RPBE gives the silicon–vacancy pair moving on the tantalum sublattice in θ-tantalum nitride (path: the lowest for long-range travel within one plane) (remark: not checked against measurements) a lowest principal component of the activation elastic dipole tensor, transition state minus the orientation average of the ground state (positive if the crystal expands) of 5.3 eV, an intermediate principal value of the saddle-point elastic dipole tensor relative to the orientation-averaged ground state (positive = expansive) of 6.3 eV and a highest principal value of the activation elastic dipole tensor (saddle point minus orientation-averaged ground state, positive for expansion) of 15.0 eV.
r2SCAN+rVV10 gives a short-circuited W(110)/wurtzite AlN(0001)/W(110) capacitor (12-cation-layer monodomain film, abrupt interfaces, body-centered cubic tungsten strained to match) (remark: not checked against measurements) an out-of-plane polarization Pz of the film's central structure, evaluated at zero field with the nonpolar layered hexagonal phase as the reference of 136.6 μC cm⁻², a dielectric displacement at the film centre of 138.0 μC cm⁻², an out-of-plane lattice strain in the center of the film relative to bulk under the same in-plane strain of 0.1 % and an average out-of-plane polar cation–anion displacement in the bulk of 0.59 Å.
r2SCAN on r2SCAN+rVV10 geometries gives 2H-phase WSe2 (P63/mmc) with 2.08% As-for-Se substitution (dopant concentration 6.7×10²⁰ cm⁻³) (layered bulk, neutral dopants in a periodic supercell, undoped r2SCAN+rVV10 lattice parameters, without SOC) (remark: the same calculation in HSE06 missed its lab check) a calculated energy gap change of the dopant-free host with an equal number of holes in a homogeneous neutralizing background of 0.008 eV.
ωB97M-V//ωB97X-D3(BJ) gives the gas-phase protolysis Ir(C2H4)2Cp + HCl → Ir(C2H4)2Cl + CpH (remark: this method missed its lab check on transition metals' reaction enthalpies) a reaction enthalpy ΔHr (298 K) of 122.5 kJ/mol, a free enthalpy of reaction ΔrG at 100 °C and 1 bar of 106.9 kJ/mol, a free enthalpy of reaction ΔrG at 200 °C and 1 bar of 102.8 kJ/mol, a free enthalpy of reaction ΔrG at 300 °C and 1 bar of 98.8 kJ/mol and a free enthalpy of reaction ΔrG at 400 °C and 1 bar of 95.0 kJ/mol.
r2SCAN meta-GGA predicts that an In atom (with a share of the trapped electrons; neighbours O at 2.14, 2.18 and 2.24 Å; nearest metal Zn at 2.94 Å; 2.59 Å from the defect) at interstitial H (charge -1; as a hydroxyl; nearest metals Zn at 2.4 Å, In at 2.6 Å, In at 2.6 Å, Zn at 2.8 Å and In at 3.2 Å) in a-InGaZnO4 (remark: not checked against measurements; a learned potential made the glass; it may ionize in a larger cell; metals trap two of the electrons, and in HSE06 such forms are almost never as stable as charge +1; includes a lasting rearrangement of the glass; without the cell's charged background, about 0.2 eV higher per unit of positive charge; with the core hole its sign may differ) has a ΔEB(In 1s, initial state) with respect to the pristine-film In average of 0.17 eV and an initial-state In 1s core-level binding energy shift relative to the same atom in the defect-free structure of -0.09 eV.
r2SCAN meta-GGA gives interstitial O in a stack of monoclinic HfO2(001) between Ti3AlC(001) electrodes (2.1 Å from the electrode's outer plane at interface 2, 7.5×10¹³ per cm²) (remark: one site in one model; includes a wider rearrangement of the stack; far spins add noise; not checked against measurements) a defect formation energy at the electrode Fermi level, referenced to O2 molecules of -5.39 eV.
DD-RSH-CAM gives interstitial Ru in YAG (Y3Al5O12) in Ia-3d (remark: a lower state may be missing; less sure for a partly filled d or f shell; the host's gap may be too wide; this method missed its lab check) a (+2/+1) double donor level above the valence band of 5.06 eV, a (+2/+1) double donor level below the conduction band of 3.03 eV, a (+1/0) donor level above the valence band of 5.68 eV and a (+1/0) donor level below the conduction band of 2.41 eV.
LC-ωPBE-D3(BJ)/SMD//B3LYP-D4 gives H3PO4 attack on a B(OH)2-NHSiH3 cluster representing SiBN with B–N bond rupture in aqueous medium (plus 3 explicit H2O, etchant conc. 1 M, proceeding associatively) (remark: this method missed its lab check) a free energy of activation ΔG_act (25 °C, max. rise from reactants or any prior minimum) of 51.4 kJ/mol and a log10 k (Eyring, per bond, k in s⁻¹, 25 °C, 1 M etchant) of 3.8.